Calculated properties

r2SCAN meta-GGA predicts that hexagonal Cu1 Nb1 Se2 (P6₃mc, No. 186) has a length of lattice vector a of 3.553 Å, a c lattice constant of 13.79 Å, a theoretical density of 6.923 g/cm3, a mean nearest-neighbour distance of 2.415 Å and a shortest interatomic distance of 2.314 Å.

r2SCAN meta-GGA gives trigonal Ge2 La1 Ni2 Ti1 (P3̄m1, No. 164) a length of lattice vector a of 4.109 Å, a c lattice constant of 7.103 Å, a theoretical density of 7.184 g/cm3, a mean nearest-neighbour distance of 2.563 Å and a shortest interatomic distance of 2.402 Å.

r2SCAN meta-GGA predicts that tungsten replacing zirconium in tetragonal Ag1 Pd1 Zr1 (P4/nmm, No. 129) (1 of 8 replaced) has a length of lattice vector a of 3.363 Å, a c lattice constant of 9.486 Å, a mean distance between the dopant and its 14 nearest neighbours of 3.056 Å and a per-atom volume change ΔV/V0 of -1.907 %.

r2SCAN meta-GGA predicts that rhombohedral Ag3 Au1 In1 (R3m, No. 160) has a length of lattice vector a of 3.029 Å and a c lattice constant of 35.10 Å.

r2SCAN meta-GGA predicts that germanium replacing antimony (site 3 of 4) in a sheet of In2 Sb4 Se4 Te5 (Ge doping level: 25%) has a length of lattice vector a of 4.086 Å, a cell length b of 21.97 Å, a vertical distance between the top and bottom atoms of 7.140 Å, a mean distance between the dopant and its 6 nearest neighbours of 2.936 Å and a change in the in-plane area per atom of -1.490 %.

r2SCAN meta-GGA gives tetragonal C5 Ta3 V2 (I4/mmm, No. 139) a length of lattice vector a of 3.088 Å, a c lattice constant of 21.78 Å, a theoretical density of 11.27 g/cm3, a mean nearest-neighbour distance of 2.142 Å and a shortest interatomic distance of 2.122 Å.

r2SCAN meta-GGA gives tin replacing zinc in kesterite copper zinc germanium sulfide (1 of 5 replaced) a length of lattice vector a of 5.332 Å, a c lattice constant of 10.73 Å, a mean distance between the dopant and its 4 nearest neighbours of 2.714 Å and a per-atom volume change ΔV/V0 of 2.861 %.

r2SCAN meta-GGA predicts that zirconium replacing titanium in hexagonal ordered TiPdIn₀.₅Ga₀.₅ (P6̄m2, No. 187) (1 of 12 replaced) has a length of lattice vector a of 4.545 Å, a c lattice constant of 5.489 Å, a mean distance between the dopant and its 14 nearest neighbours of 2.968 Å and a per-atom volume change ΔV/V0 of 1.014 %.

DFT (PBEsol) predicts that Fe substituting for Co (site 1 of 3) in TiRu2IrCo4 (C2/m) (1 in 16) has a length of lattice vector a of 8.840 Å, a cell length b of 5.144 Å, a c lattice constant of 5.117 Å, a mean distance between the dopant and its 12 nearest neighbours of 2.570 Å and a per-atom volume change ΔV/V0 of 0.195 %.

DFT (PBEsol) gives cubic Ba2 Fe1 O6 Ru1 (Fm3̄m, No. 225) (remark: not the ground state) a length of lattice vector a of 7.937 Å.

r2SCAN meta-GGA gives titanium replacing aluminum in D03 triiron aluminide (1 of 8 replaced) (remark: doubtful) a length of lattice vector a of 5.797 Å, a mean distance between the dopant and its 8 nearest neighbours of 2.489 Å and a per-atom volume change ΔV/V0 of 0.970 %.

r2SCAN meta-GGA predicts that sulfur replacing phosphorus (site 1 of 3) in trigonal As3 Nb1 P3 Ta5 (P3m1, No. 156) (1 of 9 replaced) has a length of lattice vector a of 3.362 Å, a c lattice constant of 20.30 Å, a mean distance between the dopant and its 6 nearest neighbours of 2.536 Å and a per-atom volume change ΔV/V0 of -0.189 %.

r2SCAN meta-GGA gives orthorhombic In4 Ir1 Pt1 Sc2 (Amm2, No. 38) a length of lattice vector a of 8.506 Å, a cell length b of 3.802 Å and a c lattice constant of 10.20 Å.

r2SCAN meta-GGA predicts that trigonal B2 C2 Hf1 Sr1 (P3̄m1, No. 164) has a length of lattice vector a of 2.965 Å, a c lattice constant of 8.202 Å, a theoretical density of 8.292 g/cm3, a mean nearest-neighbour distance of 2.028 Å and a shortest interatomic distance of 1.712 Å.

r2SCAN meta-GGA predicts that zirconium replacing scandium (site 2 of 3) in monoclinic In1 N4 Sc2 Y1 (C2/m, No. 12) (1 of 12 replaced) has a length of lattice vector a of 10.37 Å, a cell length b of 4.660 Å, a c lattice constant of 9.328 Å, a mean distance between the dopant and its 6 nearest neighbours of 2.265 Å and a per-atom volume change ΔV/V0 of 0.145 %.

DFT (PBEsol) gives a slab cut parallel to the (110) plane of Al5 Cu2 Ni2 Ru1 (~8 Å thick, indexed on the ordered crystal's axes) a length of lattice vector a of 4.176 Å, a cell length b of 14.35 Å, a mean nearest-neighbour distance of 2.475 Å and a vertical distance between the top and bottom atoms of 6.426 Å.

r2SCAN meta-GGA gives aluminum replacing silicon (4-fold site) in orthorhombic Cu4 La2 Si3 Zn1 (C222, No. 21) (1 of 9 replaced) a length of lattice vector a of 5.912 Å, a cell length b of 5.916 Å, a c lattice constant of 9.940 Å, a mean distance between the dopant and its 4 nearest neighbours of 2.527 Å and a per-atom volume change ΔV/V0 of 0.807 %.

r2SCAN meta-GGA predicts that aluminum replacing zinc in cubic ordered Cd₀.₇₅Zn₀.₂₅Se (P4̄3m, No. 215) (1 of 4 replaced) has a length of lattice vector a of 6.046 Å, a mean distance between the dopant and its 4 nearest neighbours of 2.429 Å and a per-atom volume change ΔV/V0 of 1.226 %.

r2SCAN meta-GGA gives phosphorus replacing selenium (next to 2 Sc and 4 Y) in tetragonal Sc1 Se2 Y1 (P4/mmm, No. 123) (1 of 16 replaced) a length of lattice vector a of 3.979 Å, a c lattice constant of 5.636 Å, a mean distance between the dopant and its 6 nearest neighbours of 2.663 Å and a per-atom volume change ΔV/V0 of -0.136 %.

r2SCAN meta-GGA gives yttrium replacing barium in hexagonal As1 Ba1 Li1 (P6̄m2, No. 187) (1 of 8 replaced) a length of lattice vector a of 4.489 Å, a c lattice constant of 4.512 Å, a mean distance between the dopant and its 12 nearest neighbours of 3.310 Å and a per-atom volume change ΔV/V0 of -3.484 %.

r2SCAN meta-GGA predicts that TiMo2Pt (P42/mmc) has a length of lattice vector a of 4.993 Å and a c lattice constant of 4.994 Å.

r2SCAN meta-GGA gives arsenic replacing phosphorus (site 1 of 4) in rhombohedral ordered AlP₀.₈Sb₀.₂ (R3m, No. 160) (1 of 12 replaced) a length of lattice vector a of 3.975 Å, a c lattice constant of 48.88 Å, a mean distance between the dopant and its 4 nearest neighbours of 2.462 Å and a per-atom volume change ΔV/V0 of 0.714 %.

DFT (PBEsol) predicts that In3Au4Sb3Bi2 (Cm) has a length of lattice vector a of 8.014 Å, a cell length b of 4.629 Å and a c lattice constant of 16.73 Å.

r2SCAN meta-GGA predicts that trigonal Al1 Ga2 Ni3 (P3̄m1, No. 164) has a length of lattice vector a of 4.063 Å, a c lattice constant of 4.972 Å, a theoretical density of 8.000 g/cm3, a mean nearest-neighbour distance of 2.476 Å and a shortest interatomic distance of 2.471 Å.